Computed values

hexagonal HfPdBi [P-62m, no. 189] | HSE06 | electronic DOS in a window of about ±0.2 eV centered on the Fermi energy: 0.643 states/eV per atom